formula; space group; functional; enthalpy of mixing ΔH_mix with respect to pure P63/mmc silicon and P63/mmc germanium [meV per atom]
ordered Si0.75Ge0.25; P3m1, trigonal; Tersoff (force field); 6.658